Calculated properties

Calculations on Ag2Ca4Pt in R-3m with DFT-r2SCAN yield a shortest Ca–Pt distance of 3.06 Å and a shortest Ca–Ag distance of 3.07 Å. Calculations on Ni5Ta in F-43m with DFT-r2SCAN yield a NN Ni–Ni separation of 2.29 Å and a shortest Ta–Ni distance of 2.70 Å.